1. Cr3Cl5F (Cmmm): r²SCAN+U+rVV10 hole effective mass along b 5.5 m_0, effective mass of holes in the a direction 25 m_0, hole effective mass along c 37 m_0
2. Zn8Al (I4/mmm): r²SCAN imaginary part of the dielectric constant due to interband transitions at 0.5 eV 84, imaginary part of the dielectric constant due to interband transitions at 0.75 eV 43, imaginary part of the dielectric constant due to interband transitions at 1 eV 29, imaginary part of the dielectric constant due to interband transitions at 1.25 eV 17, imaginary part of the dielectric constant due to interband transitions at 1.5 eV 16, imaginary part of the dielectric constant due to interband transitions at 2 eV 35